Calculated properties

[r2SCAN+rVV10] chalcopyrite LiGaSe2(110) slab: E_vac − E_VBM = 6.27 eV